First-principles data

the reaction MoHOF3* + H* → MoOF3* + H2* on Mo(110) by optB88-vdW//rev-vdW-DF2 (remark: the same calculation in rev-vdW-DF2 missed its lab check; only an estimate, as no saddle converged) -> Ea relative to separately adsorbed reactants 0.85 eV
the reaction N2H4* + O* → NH2NH* + OH* on Ru(0001) by r²SCAN+rVV10//rev-vdW-DF2 (remark: the same calculation in rev-vdW-DF2 missed its lab check) -> Ea relative to separately adsorbed reactants 0.66 eV